| Compound | System | Method | Remark | Result |
|---|---|---|---|---|
| otherwise hydrogen-covered silicon (001)-(2×1) surface | reaction CH3* + H* → CH4(g) (recombinative desorption) at the two atoms of one dimer (Si-CH3 and Ge-H), surface supercell of 2.36 nm² | r2SCAN+rVV10 | other bonds change too; the surface rearranged as it relaxed | transition-state interatomic distance of the C–H bond made in the reaction 1.42 angstrom; R(Si-C) in the transition-state geometry, bond broken 2.11 angstrom; R(Ge-H) in the transition-state geometry, bond broken 2.02 angstrom; minimum possible magnitude of the imaginary frequency at the saddle point 1201 1/cm |
| TiC (100), bare | reaction SiMe3(NMe2) → C5H14NSi* + H* (by C-H scission; SiMe3(NMe2) = (dimethylamino)trimethylsilane), supercell area of 1.21 nm² | r2SCAN+rVV10 | - | C–H separation at the saddle point for the bond that breaks 1.57 angstrom; lower bound on the saddle-point imaginary frequency 912 1/cm |
| bare C54-TiSi2(001) slab | reaction RuCp2 → C10H9Ru* + H* (by C-H scission, with further changes of bonds; RuCp2 = bis(cyclopentadienyl)ruthenium), supercell area of 1.57 nm² | r2SCAN+rVV10 | other bonds change too; the slab has a lower form | C–H separation at the saddle point for the bond that breaks 1.51 angstrom; lower bound on the saddle-point imaginary frequency 990 1/cm; zero-point correction to the activation energy measured from the separated reactants -0.18 eV |
| clean (111) facet of Pt | reaction Hf(MeCp)2Me2 → C14H19Hf* + H* (by C-H scission; Hf(MeCp)2Me2 = dimethylbis(methylcyclopentadienyl)hafnium), supercell area of 1.07 nm² | r2SCAN+rVV10 | its electronic state is in doubt | C–H separation at the saddle point for the bond that breaks 1.46 angstrom; lower bound on the saddle-point imaginary frequency 960 1/cm |
| bare Ru(0001) | reaction BuSH → C4H9S* + H* (by C-H scission; BuSH = butanethiol), 1.01 nm² cell | r2SCAN+rVV10 | - | C–H separation at the saddle point for the bond that breaks 1.47 angstrom; lower bound on the saddle-point imaginary frequency 920 1/cm |
| clean (111) facet of Cu | reaction thiophene → C4H3S* + H* (by C-H scission), supercell area of 0.88 nm² | r2SCAN+rVV10 | - | C–H separation at the saddle point for the bond that breaks 1.62 angstrom; lower bound on the saddle-point imaginary frequency 1210 1/cm; zero-point correction to the activation energy measured from the separated reactants -0.19 eV |
| clean (110) facet of Mo | reaction benzaldehyde → C7H5O* + H* (by C-H scission), supercell area of 1.12 nm² | r2SCAN+rVV10 | - | C–H separation at the saddle point for the bond that breaks 1.69 angstrom; lower bound on the saddle-point imaginary frequency 1011 1/cm; zero-point correction to the activation energy measured from the separated reactants -0.27 eV |
| clean (110) facet of Ta | reaction aniline → C6H6N* + H* (by C-H scission), supercell area of 1.23 nm² | r2SCAN+rVV10 | - | C–H separation at the saddle point for the bond that breaks 1.48 angstrom; lower bound on the saddle-point imaginary frequency 1163 1/cm; zero-point correction to the activation energy measured from the separated reactants -0.24 eV |
| TiN (100), bare | reaction Mo(PhEt)2 → C16H19Mo* + H* (by C-H scission, on the surface's metal atoms; Mo(PhEt)2 = bis(ethylbenzene)molybdenum), supercell area of 1.16 nm² | r2SCAN+rVV10 | crowded by its periodic images | C–H separation at the saddle point for the bond that breaks 1.70 angstrom; lower bound on the saddle-point imaginary frequency 463 1/cm; zero-point correction to the activation energy measured from the separated reactants -0.18 eV |
| stepped 4H-SiC(0001) surface with bilayer steps, H-terminated except at the reaction site | reaction CH3* + H* → CH4(g) (recombinative desorption) at an atom of a step's edge and the lower terrace's nearest (C-CH3 and Si-H), surface supercell of 2.62 nm² | r2SCAN+rVV10 | - | transition-state interatomic distance of the C–H bond made in the reaction 1.65 angstrom; TS bond length of the C–C bond that is cleaved 3.85 angstrom; R(Si-H) in the transition-state geometry, bond broken 1.61 angstrom; minimum possible magnitude of the imaginary frequency at the saddle point 806 1/cm |